Calculated properties

trigonal AlHfN [P31m] was studied in MACE-MPA-0 (machine-learned potential), where its formation energy per atom equals -0.78 eV/atom.

HgMgSe2 [P63mc] was studied in r2SCAN+rVV10 (remark: doubtful: it includes the strain energy of another functional's geometry), where its formation energy per atom equals -0.82 eV/atom.

Within SCAN, AlP [P-6m2] is found to have a formation energy per atom of -0.15 eV/atom. As measured, AlP (F-43m) has a formation enthalpy of -0.863 eV/atom (298 K).

Within MACE-MPA-0 (machine-learned potential), In2AlSb3 [P3m1] is found to have a formation energy per atom of -0.12 eV/atom.